Task: estimate the r²SCAN result for MoO₃ (P6₃/m, no. 176).
Answer: Pugh's ductility index (B/G) 1.49, longitudinal sound velocity 4.47 km/s, transverse sound velocity 2.66 km/s, average acoustic velocity 2.95 km/s, T_Debye 353 K and κ_min 0.88 W/(m·K)
Experimentally, MoO3 (Pnma) has a Debye temperature of 340 K (calorimetric, specific heat).

Q: What does r²SCAN give for Hf₃MnRh₂ (P4/mmm, no. 123) (remark: metallic, and in good metals electrons carry most of the heat)?
A: The Pugh's ductility index (B/G) is 2.65, the longitudinal sound velocity is 4.59 km/s, the transverse sound velocity is 2.30 km/s, the average acoustic velocity is 2.58 km/s, the T_Debye is 301 K and the κ_min is 0.79 W/(m·K).

Task: estimate the r²SCAN result for Cr2NiIr (P4/mmm) (remark: metallic, and in good metals electrons carry most of the heat).
Answer: Pugh's ductility index (B/G) 1.52, longitudinal sound velocity 5.62 km/s, transverse sound velocity 3.32 km/s, average acoustic velocity 3.68 km/s, T_Debye 471 K and κ_min 1.3 W/(m·K)

Q: What does r²SCAN give for Mg₃ReH₇ (P6₃/mmc, no. 194)?
A: The Pugh's ductility index (B/G) is 1.36, the longitudinal sound velocity is 5.68 km/s, the transverse sound velocity is 3.46 km/s, the average acoustic velocity is 3.82 km/s, the T_Debye is 534 K and the κ_min is 1.5 W/(m·K).

Q: What does r²SCAN give for NaAs (P2₁/c, no. 14)?
A: The Pugh's ductility index (B/G) is 1.80, the longitudinal sound velocity is 3.77 km/s, the transverse sound velocity is 2.13 km/s, the average acoustic velocity is 2.37 km/s, the T_Debye is 247 K and the κ_min is 0.55 W/(m·K).

Task: estimate the r²SCAN result for MnPdTiSe₄ (Cm, no. 8) (remark: metallic, and in good metals electrons carry most of the heat).
Answer: Pugh's ductility index (B/G) 2.53, longitudinal sound velocity 3.88 km/s, transverse sound velocity 1.97 km/s, average acoustic velocity 2.21 km/s, T_Debye 242 K and κ_min 0.59 W/(m·K)

Task: estimate the r²SCAN result for TbTaO₄ (C2/c, no. 15).
Answer: Pugh's ductility index (B/G) 2.14, longitudinal sound velocity 5.46 km/s, transverse sound velocity 2.93 km/s, average acoustic velocity 3.27 km/s, T_Debye 421 K and κ_min 1.2 W/(m·K)

Q: What does r²SCAN give for NiPtGe2 (P21/m) (remark: metallic, and in good metals electrons carry most of the heat)?
A: The Pugh's ductility index (B/G) is 2.37, the longitudinal sound velocity is 4.66 km/s, the transverse sound velocity is 2.42 km/s, the average acoustic velocity is 2.71 km/s, the T_Debye is 328 K and the κ_min is 0.87 W/(m·K).

Q: What does r²SCAN give for double perovskite La₂MgSnO₆?
A: The Pugh's ductility index (B/G) is 1.90, the longitudinal sound velocity is 6.17 km/s, the transverse sound velocity is 3.43 km/s, the average acoustic velocity is 3.82 km/s, the T_Debye is 484 K and the κ_min is 1.3 W/(m·K).

Task: estimate the r2SCAN+rVV10 result for Ba4RuCuZn2 (P-6m2) (remark: metallic, and in good metals electrons carry most of the heat).
Answer: Pugh's ductility index (B/G) 3.45, longitudinal sound velocity 2.36 km/s, transverse sound velocity 1.08 km/s, average acoustic velocity 1.22 km/s, T_Debye 110 K and κ_min 0.23 W/(m·K)

Task: estimate the r²SCAN result for Ba2CuTeO6 (P-1).
Answer: Pugh's ductility index (B/G) 2.16, longitudinal sound velocity 4.81 km/s, transverse sound velocity 2.58 km/s, average acoustic velocity 2.88 km/s, T_Debye 353 K and κ_min 0.94 W/(m·K)

Q: What does r2SCAN+U give for CaLaMo2O8 (I-4)?
A: The Pugh's ductility index (B/G) is 3.51, the longitudinal sound velocity is 5.16 km/s, the transverse sound velocity is 2.35 km/s, the average acoustic velocity is 2.64 km/s, the T_Debye is 330 K and the κ_min is 0.96 W/(m·K).